DFT results

Ca2CoO3 (P-3m1, no. 164), same cell size and shape as Ca2MnO3 by TASK → largest spin moment on one atom 2.696 μB
IrCo (Fddd) by GGA-PBEsol (remark: doubtful: it relaxed to a cell whose proportions differ from the given one's by over 8%) → volume 12.1 Å³/atom
Sn3S5Te (P31m, no. 157) by rVV10 (remark: without LO-TO splitting) → top optical phonon 293 cm-1
TiZr3Cu2 (P4mm) by PET-MAD-S 1.6 (machine-learned potential) → highest zone-centre vibration of the computed cell 241.2 cm⁻¹
Rb3K2AgSb2 (R-3m, no. 166) by GGA-PBEsol → shear modulus (Hill average) 7.34 GPa, Young's modulus (Hill average) 19.06 GPa, elastic constant C11 30.72 GPa, elastic constant C12 11.75 GPa, elastic constant C13 4.43 GPa, elastic constant C33 39.92 GPa
Co2RhNi3Cd6 (Immm, no. 71) by r²SCAN (remark: without LO-TO splitting) → top optical phonon 210 cm-1
Cs2PtS2 (Immm) by HSE → transverse speed of sound in a polycrystal 1.668 km/s, elastic Debye temperature 179.7 K
ordered In0.5Ga0.5 (Fd-3m, no. 227) by PBEsol+SOC (remark: doubtful) → mean Fermi velocity 9.458 10⁵ m/s
MgZn5S6 (P3m1, no. 156) by GGA-PBEsol → lowest optical phonon at the zone centre (negative if imaginary) 37.27 cm⁻¹, mean electronic relative permittivity 5.725, long-wavelength refractive index (mean over directions) 2.393, birefringence (extraordinary less ordinary index) -0.015
CuTl2PSe2 (I-4m2) by vdW-DF3-opt1 → density of states within about 0.2 eV of the Fermi level 0.120 states/eV per atom
h-BN (P63/mmc), at 6 GPa by rev-vdW-DF2 → theoretical band gap 4.00 eV; vs experiment: BN (hexagonal, P63/mmc) at ambient pressure: band gap = 6.4 eV (approximate)
rhombohedral graphite (C) (R-3m, no. 166), (0001) in-plane biaxial strain of -2.4% by r²SCAN → theoretical band gap 0.00 eV; vs experiment: unstrained C (diamond, Fd-3m): band gap = 5.48 eV (CVD)
TaRhNiCu (I-4m2) by HSE12s (remark: without LO-TO splitting) → top optical phonon 237 cm-1
KAuC2 (P42/mmc, no. 131) by r²SCAN → volume 24.7 Å³/atom
NiSiGe (F-43m) by optPBE-vdW → volume 15.0 Å³/atom
TiMoAlN (P-6m2, no. 187) by PET-MAD-S 1.6 (machine-learned potential) → elastic constant C44 110.5 GPa, Poisson's ratio (Hill average) 0.265, longitudinal speed of sound in a polycrystal 7.106 km/s, transverse speed of sound in a polycrystal 4.016 km/s, elastic Debye temperature 564.7 K